First-principles data

1. tetragonal Cu2CeSi2 in #139, (100) slab, 6.0 Å slab: r²SCAN average nearest-neighbour interatomic distance 2.488 Å, film thickness measured between the outermost atomic centers 4.229 Å, shortest nearest-neighbor distance 2.325 Å